Ru(0001) (clean surface), full inhibitor layer of (dimethylamino)dimethyl(octyl)silane (bound by SiMe2(nOct)(NMe2) → SiC12H28N* + ½ H2), in-plane cell area 1.57 nm², areal density of 1.9 molecules/nm² by r2SCAN+rVV10 (remark: a molecule has in effect broken) => mean d_C-Ru at the adsorbate-surface interface 2.22 Å, mean d_N-Ru at the adsorbate-surface interface 2.31 Å, mean d_Si-Ru at the adsorbate-surface interface 2.39 Å, average Bader charge on each molecule's largest adsorbed fragment -0.38 e, supercell dipole moment change from the uninhibited surface, positive when the positive end points to the vacuum 1.71 e Å